First-principles data

1. the transition state of the gas-phase ligand exchange Pt(CH3)2(cod) + SiH2I2 → Pt(CH3)(cod)I + SiH2ICH3, singlet path, step 2 of 2; cod: 1,5-cyclooctadiene: ωB97X-D3(BJ) magnitude of ν_imag 225 cm-1, r(Pt–Si) for the extra bond linking the two reactants 2.59 angstrom, Mayer bond order (MBO) of the additional Pt–Si bond linking the reactants 0.35, Σq_Hirshfeld (atoms of reactant 1) 0.37 e
2. the transition state of the gas-phase silylation Rh(acac)(cod) + SiHCl3 → Rh(SiCl3)(cod) + Hacac, singlet path, step 2 of 2; Hacac: acetylacetone (enol), acac: acetylacetonate, cod: 1,5-cyclooctadiene: ωB97X-D3(BJ) magnitude of ν_imag 153 cm-1, r(Rh–H) for the extra bond linking the two reactants 1.51 angstrom, Mayer bond order (MBO) of the additional Rh–H bond linking the reactants 0.79, Σq_Hirshfeld (atoms of reactant 1) 0.16 e
3. saddle point for the gas-phase BBr3 + AlI3 → BBr2I + AlBrI2 ligand-exchange reaction, elementary reaction 1 of 2 in the spin-singlet route: ωB97X-D3(BJ) magnitude of ν_imag 111 cm-1, Σq_Hirshfeld (atoms of reactant 1) 0.14 e
4. transition state of the gas-phase reaction HfCp2Cl2 + cyclo[OSiH2OSiH2] → Hf(OSiH2OSiH2(cyclo[CHCHCHCHCH]))CpCl2, singlet path; second reactant: a molecular model of a siloxane ring of two Si; surface modeled: silica: ωB97X-D3(BJ) magnitude of ν_imag 152 cm-1, r(Cl–Si) for the extra bond linking the two reactants 2.91 angstrom, Mayer bond order (MBO) of the additional Cl–Si bond linking the reactants 0.16, Σq_Hirshfeld (atoms of reactant 1) 0.20 e
5. transition state of the gas-phase ligand exchange Ir(Me-amd)(CO)2 + Zn(C2H5)2 → Ir(C2H5)(CO)2 + Zn(Me-amd)(C2H5), singlet path; Me-amd: N,N'-dimethylacetamidinate: ωB97X-D3(BJ) magnitude of ν_imag 132 cm-1, r(Ir–Zn) for the extra bond linking the two reactants 2.49 angstrom, Mayer bond order (MBO) of the additional Ir–Zn bond linking the reactants 0.31, Σq_Hirshfeld (atoms of reactant 1) 0.01 e
6. saddle point for the gas-phase Ti(CH3)Cl3 + Al(C2H5)3 → Ti(C2H5)(CH3)Cl2 + Al(C2H5)2Cl ligand-exchange reaction, elementary reaction 1 of 2 in the spin-singlet route: ωB97X-D3(BJ) magnitude of ν_imag 59 cm-1, Σq_Hirshfeld (atoms of reactant 1) 0.19 e
7. transition state of the gas-phase reaction Hf(CH3)2Cp2 + Si(NH2)4 → Hf(CH3)2(NH2)Cp + Si(NH2)3(cyclo[CHCHCHCHCH]), singlet path; second reactant: a molecular model of an amino group; surface modeled: silicon nitride: ωB97X-D3(BJ) (remark: another of the model's groups binds in the highest saddle, which may lie too low) magnitude of ν_imag 124 cm-1, r(Hf–N) for the extra bond linking the two reactants 2.35 angstrom, Mayer bond order (MBO) of the additional Hf–N bond linking the reactants 0.44, Σq_Hirshfeld (atoms of reactant 1) -0.16 e
8. transition state for the insertion reaction Si(CH3)4 + SiCl2 → CH3Si(CH3)2SiCl2CH3 in the gas phase, on the S = 0 spin surface: ωB97X-D3(BJ) magnitude of ν_imag 366 cm-1, Σq_Hirshfeld (atoms of reactant 1) 0.16 e
9. the transition state of the gas-phase protolysis SiHF2CH3 + HF → SiHF3 + CH4, singlet path: ωB97X-D3(BJ) magnitude of ν_imag 972 cm-1, r(Si–H) for the extra bond linking the two reactants 1.79 angstrom, Mayer bond order (MBO) of the additional Si–H bond linking the reactants 0.15, Σq_Hirshfeld (atoms of reactant 1) 0.07 e
10. the transition state of the gas-phase ligand exchange Co(Me-amd)2 + Al(CH3)3 → Co(Me-amd)(CH3) + Al(Me-amd)(CH3)2, quartet path, step 2 of 2; Me-amd: N,N'-dimethylacetamidinate: ωB97X-D3(BJ) magnitude of ν_imag 78 cm-1, Σq_Hirshfeld (atoms of reactant 1) 0.20 e, total spin population on the atoms of the first reactant 2.88
11. transition state for protolytic elimination of CH4 from Ga(CH3)3 + (CH3)2NNH2 to form Ga(CH3N(CH3)NH)(CH3)2 in the gas phase, on the S = 0 spin surface: ωB97X-D3(BJ) magnitude of ν_imag 1544 cm-1, r(Ga–H) for the extra bond linking the two reactants 1.86 angstrom, Mayer bond order (MBO) of the additional Ga–H bond linking the reactants 0.14, Σq_Hirshfeld (atoms of reactant 1) 0.00 e
12. transition state of the gas-phase ligand exchange Mo(N(CH3)2)4 + Si2H6 → MoH(N(CH3)2)3 + CH3N(CH3)SiH2SiH3, triplet pathway, step 2 of 2: ωB97X-V magnitude of ν_imag 146 cm-1, r(Mo–Si) for the extra bond linking the two reactants 2.95 angstrom, Mayer bond order (MBO) of the additional Mo–Si bond linking the reactants 0.19, Σq_Hirshfeld (atoms of reactant 1) 0.23 e, total spin population on the atoms of the first reactant 1.94
13. 1st TS of Nb-O scission in Nb2O5 wet etching (etchant HCl, water solvent, cluster model NbO(OH)2-ONbO(OH)2), 3 further explicit waters, etchant at 1 mol/L, its parts already together, a path on which the metal first binds the new group; at this point: Nb-Cl forms: B3LYP-D4/C-PCM magnitude of the imaginary frequency ν‡ 49 cm-1
14. first-order saddle point on the gas-phase protolysis pathway from Ta(CH3)2Cl3 + HCl to Ta(CH3)Cl4 + CH4, on the S = 0 spin surface: ωB97X-D3(BJ) magnitude of ν_imag 428 cm-1, Σq_Hirshfeld (atoms of reactant 1) -0.03 e
15. the transition state of the gas-phase ligand exchange Ga(C2H5)3 + GeH4 → GaH(C2H5)2 + GeH3CH2CH3, singlet path: ωB97X-D3(BJ) magnitude of ν_imag 355 cm-1, r(Ga–Ge) for the extra bond linking the two reactants 2.68 angstrom, Mayer bond order (MBO) of the additional Ga–Ge bond linking the reactants 0.32, Σq_Hirshfeld (atoms of reactant 1) 0.01 e
16. the transition state of the gas-phase protolysis Hf(N(CH3)2)4 + H2O2 → Hf(N(CH3)2)3(OOH) + HN(CH3)2, singlet path: ωB97X-D3(BJ) magnitude of ν_imag 705 cm-1, Σq_Hirshfeld (atoms of reactant 1) 0.10 e
17. transition state of the gas-phase reaction Hf(MeCp)2(CH3)2 + Si(OH)(NH2)3 → Hf(OSi(NH2)3)(MeCp)2(CH3) + CH4, singlet path; second reactant: a molecular model of a silanol on nitride; surface modeled: silicon nitride: ωB97X-D3(BJ) magnitude of ν_imag 552 cm-1, r(Hf–H) for the extra bond linking the two reactants 2.19 angstrom, Mayer bond order (MBO) of the additional Hf–H bond linking the reactants 0.16, Σq_Hirshfeld (atoms of reactant 1) 0.01 e
18. the transition state of the gas-phase oxidative addition Ru(cod)(CO)2 + CH3CH2I → Ru(C2H5)(cod)I(CO)2, singlet path; cod: 1,5-cyclooctadiene: ωB97X-D3(BJ) magnitude of ν_imag 513 cm-1, Σq_Hirshfeld (atoms of reactant 1) 0.01 e
19. saddle point for the gas-phase SiHF3 + SiH4 → SiH2F2 + SiH3F ligand-exchange reaction, on the S = 0 spin surface: ωB97X-D3(BJ) magnitude of ν_imag 270 cm-1, Si-Si bond length for the extra bond linking the two reactants 2.77 angstrom, Si-Si Mayer index, additional bond between the reaction partners 0.22, Σq_Hirshfeld (atoms of reactant 1) -0.12 e
20. first-order saddle point on the gas-phase protolysis pathway from Pt(CH3)2(CO)2 + HI to Pt(CH3)I(CO)2 + CH4, on the S = 0 spin surface: ωB97X-D3(BJ) magnitude of ν_imag 1123 cm-1, r(Pt–H) for the extra bond linking the two reactants 1.87 angstrom, Mayer bond order (MBO) of the additional Pt–H bond linking the reactants 0.19, Σq_Hirshfeld (atoms of reactant 1) 0.30 e
21. the transition state of the gas-phase abstraction Ti(CH3)2Cp2 + O → Ti(CH2)(CH3)Cp2 + OH, triplet path: ωB97X-D3(BJ) magnitude of ν_imag 508 cm-1, r(C–O) for the extra bond linking the two reactants 2.56 angstrom, Mayer bond order (MBO) of the additional C–O bond linking the reactants 0.12, Σq_Hirshfeld (atoms of reactant 1) 0.14 e, total spin population on the atoms of the first reactant 0.47
22. transition state of the gas-phase ligand exchange Pt(acac)2 + SiH2Cl2 → PtH(acac) + SiHCl2OC(CH3)(CHC(CH3)(O)), singlet path; acac: acetylacetonate: ωB97X-D3(BJ) magnitude of ν_imag 154 cm-1, r(Pt–Si) for the extra bond linking the two reactants 2.90 angstrom, Mayer bond order (MBO) of the additional Pt–Si bond linking the reactants 0.17, Σq_Hirshfeld (atoms of reactant 1) 0.07 e
23. the transition state of the gas-phase protolysis Ru(acac)2(CO)2 + H2O2 → Ru(acac)(OOH)(CO)2 + Hacac, singlet path; Hacac: acetylacetone (enol), acac: acetylacetonate: ωB97X-D3(BJ) magnitude of ν_imag 111 cm-1, Σq_Hirshfeld (atoms of reactant 1) 0.09 e
24. transition state of the gas-phase oxidative addition Ru(cymene) + H2S → RuH(cymene)(SH), triplet path; cymene: p-cymene: ωB97X-D3(BJ) magnitude of ν_imag 489 cm-1, Σq_Hirshfeld (atoms of reactant 1) -0.07 e, total spin population on the atoms of the first reactant 1.85
25. first-order saddle point on the gas-phase protolysis pathway from Rh(CH3O)F5 + CH3OH to Rh(CH3O)2F4 + HF, 2S+1 = 4: ωB97X-D3(BJ) magnitude of ν_imag 135 cm-1, Σq_Hirshfeld (atoms of reactant 1) -0.30 e, total spin population on the atoms of the first reactant 2.00
26. saddle point for the gas-phase CrO2Cl2 + SiH2I2 → CrO2ClI + SiH2ClI ligand-exchange reaction, on the S = 0 spin surface: ωB97X-D3(BJ) magnitude of ν_imag 97 cm-1, Σq_Hirshfeld (atoms of reactant 1) -0.11 e
27. the transition state of the gas-phase reaction CoCp2 + SiCl(OSiH3)3 → CoCpCl + Si(OSiH3)3(cyclo[CHCHCHCHCH]), quartet path; second reactant: a molecular model of a chloride; surface modeled: silica: ωB97X-D3(BJ) magnitude of ν_imag 198 cm-1, Σq_Hirshfeld (atoms of reactant 1) 0.09 e, total spin population on the atoms of the first reactant 2.93
28. the transition state of the gas-phase abstraction Ir(Me-amd)(CO)2 + H → Ir(CH3NC(CH3)NCH2)(CO)2 + H2, doublet path; Me-amd: N,N'-dimethylacetamidinate: ωB97X-D3(BJ) magnitude of ν_imag 1314 cm-1, Σq_Hirshfeld (atoms of reactant 1) 0.06 e, total spin population on the atoms of the first reactant 0.48
29. transition state of the gas-phase silylation Pt(acac)2 + SiHCl3 → Pt(SiCl3)(acac) + Hacac, singlet path, step 1 of 2; Hacac: acetylacetone (enol), acac: acetylacetonate: ωB97X-D3(BJ) magnitude of ν_imag 242 cm-1, r(Pt–H) for the extra bond linking the two reactants 1.88 angstrom, Mayer bond order (MBO) of the additional Pt–H bond linking the reactants 0.22, Σq_Hirshfeld (atoms of reactant 1) 0.15 e
30. the transition state of the gas-phase ligand exchange TiHI3 + SiH4 → TiH2I2 + SiH3I, singlet path: ωB97X-D3(BJ) magnitude of ν_imag 232 cm-1, r(Ti–Si) for the extra bond linking the two reactants 2.57 angstrom, Mayer bond order (MBO) of the additional Ti–Si bond linking the reactants 0.49, r(Ti–H) for the extra bond linking the two reactants 2.01 angstrom, Mayer bond order (MBO) of the additional Ti–H bond linking the reactants 0.23, Σq_Hirshfeld (atoms of reactant 1) -0.08 e
31. the transition state of the gas-phase ligand exchange WHCl5 + BH3 → WH2Cl4 + BH2Cl, singlet path, step 2 of 2: ωB97X-V magnitude of ν_imag 91 cm-1, r(W–B) for the extra bond linking the two reactants 3.11 angstrom, Mayer bond order (MBO) of the additional W–B bond linking the reactants 0.12, Σq_Hirshfeld (atoms of reactant 1) 0.08 e
32. transition state of the gas-phase protolysis Ru(CH3)Cp(CO)2 + N2H4 → Ru(NH2NH)(CH3)(CO)2 + CpH, on the S = 0 spin surface: ωB97X-D3(BJ) magnitude of ν_imag 1365 cm-1, Σq_Hirshfeld (atoms of reactant 1) -0.17 e